DFT results

At the HSE06 hybrid DFT level, CaHfO3 (Im-3) shows a calculated minimum vertical gap between the valence and conduction bands of 5.98 eV.
According to HSE06 hybrid DFT, HfZr2O6 (P21/c) has a calculated minimum vertical gap between the valence and conduction bands of 5.40 eV, a calculated band gap with SOC of 5.39 eV, a theoretical density of 7.23 g/cc and an energy relative to competing phases of 0 meV atom⁻¹.